Simulation summary

crystal; space group; functional; remark; energy of formation [eV/atom]
TaYMg2O6; R3, rhombohedral; r²SCAN+rVV10; doubtful: it includes the strain energy of another functional's geometry; -3.37
GaCdSiN3; Cc, monoclinic; MACE-MPA-0 (machine-learned potential); -; -0.57